Simulation summary

ωB97M-V/SMD//B3LYP-D4 with no outer waters run on water-solvated [WOCl(OH)2(H2O)2] complex, spin doublet, distorted octahedral coordination finished: Wiberg bond order from W to Cl = 0.58, Wiberg bond order from W to oxo = 1.80, lowest Wiberg bond order from W to hydroxide = 0.74, highest Wiberg bond order from W to hydroxide = 0.79, lowest Wiberg bond order from W to water = 0.20, highest Wiberg bond order from W to water = 0.32